Simulation summary

We ran r2SCAN+rVV10 with HSE06 band edges on the SrZrN2(10-14)/Ca2Sn(100) heterojunction and found that its valence-band edge of SrZrN2 above that of Ca2Sn is -2.19 eV and its conduction-band edge of SrZrN2 above that of Ca2Sn is -1.42 eV.
We ran r2SCAN+rVV10 with HSE06 band edges on the BaZrO3(100)/BiSe2(100) heterojunction and found that its valence-band edge of BaZrO3 above that of BiSe2 is -1.83 eV and its conduction-band edge of BaZrO3 above that of BiSe2 is 1.90 eV.
We ran r2SCAN+rVV10 with HSE06 band edges on the Hf2N2S(0001)/MgI2(0001) heterojunction and found that its valence-band edge of Hf2N2S above that of MgI2 is 0.823 eV and its conduction-band edge of Hf2N2S above that of MgI2 is -1.57 eV.
We ran r2SCAN+rVV10 with HSE06 band edges on the BiInO3(010)/LaYO3(100) heterojunction and found that its valence-band edge of BiInO3 above that of LaYO3 is 0.563 eV and its conduction-band edge of BiInO3 above that of LaYO3 is -1.95 eV.
When the TiO2(101) (I41/amd)/SrBi2O4(100) heterojunction is calculated with r2SCAN+rVV10 with HSE06 band edges, the valence-band edge of TiO2 above that of SrBi2O4 is -1.22 eV and the conduction-band edge of TiO2 above that of SrBi2O4 is -1.16 eV.
When the rhombohedral BaTiO3(11-20)/Ag2ZnSnS4(001) heterojunction is calculated with r2SCAN+rVV10 with HSE06 band edges, the valence-band edge of BaTiO3 above that of Ag2ZnSnS4 is -1.99 eV and the conduction-band edge of BaTiO3 above that of Ag2ZnSnS4 is 0.348 eV.
We ran r2SCAN+rVV10 with HSE06 band edges on the Pr2O2Se(0001)/Ta3N5(001) heterojunction (remark: 4f levels left out) and found that its valence-band edge of Pr2O2Se above that of Ta3N5 is 0.203 eV and its conduction-band edge of Pr2O2Se above that of Ta3N5 is 0.971 eV.